Calculated properties

r2SCAN run on Mg3Mn3Se4Te2 [P3m1] (remark: not the ground state) finished: density = 3.972 g/cm³, mean nearest-neighbour distance = 2.588 angstrom, unit-cell edge length a = 4.300 angstrom, c-axis length = 21.11 angstrom, average distance from the Mn site to its 4 nearest neighbors = 2.641 angstrom
r2SCAN run on AlInBP3 [#8] finished: density = 3.651 g/cm³, mean nearest-neighbour distance = 2.153 angstrom, unit-cell edge length a = 12.44 angstrom, length of lattice vector b = 3.680 angstrom, c-axis length = 5.419 angstrom, β angle of the conventional unit cell = 115.7 °